| crystal | space group | system | theory | remark | migration barrier (within the (001) plane) [eV] | upper bound on the migration barrier (in all three dimensions) [eV] | solution energy at the highest saddle (against bulk Re) [eV] |
|---|---|---|---|---|---|---|---|
| Ti3SiC2 | P63/mmc | Re migration by the interstitial mechanism | optB86b-vdW on r²SCAN geometries | not checked against measurements | 1.29 | 8.30 | 3.22 |